First-principles data

* the reaction Al(CH3)Cl* → Al(CH3)* + Cl* on Al-terminated D023-ZrAl3(110): rev-vdW-DF2 Al-Cl distance in the transition state (breaking bond) 3.12 Å, magnitude of the transition state's imaginary frequency (rigid slab) 61 cm-1, net Bader charge on the adsorbate in the transition state -0.80 e, zero-point correction to the forward barrier -0.01 eV